Calculated properties

triclinic HfZrSn2Se8 in P-1, no. 2 by rMS-RPBEl (remark: doubtful: it includes the strain energy of another functional's geometry) => E_f -0.7 eV per atom
monoclinic Y2Si2O7 in P21/m, no. 11, substitutional Br on the O site (Br_O) (site 3 of 5), 1 in every 28 substituted by DFT-PBEsol => cell spin magnetic moment 1 μ_B, largest local magnetic moment (spin contribution) 0.055 μ_B
orthorhombic Sn2ZnO3 in Pmmn, no. 59, two-dimensional (2D) nanosheet, 1-layer by DFT-r2SCAN => calculated E_g^dir 3.123 eV
monoclinic Ag7Cu2 in C2/m, no. 12, (100) surface, film thickness 17.3 Å by DFT-r2SCAN => surface energy 1.3 J/m²
Sc3Zn4Al2 in C2/m, (110) surface, 7.7 Å film by DFT-r2SCAN => surface energy 1.6 J/m²
VGeO4 in I41md, (110) surface, 6.6 Å film by DFT-HSE06 => E_vac − E_VBM 7.6 eV
SbPS4 in C2221 by TASK => calculated E_g^dir 2.803 eV
rhombohedral La8Ir3 in R-3, no. 148, (0001) surface, film thickness 8.1 Å by DFT-r2SCAN => surface energy 0.7 J/m²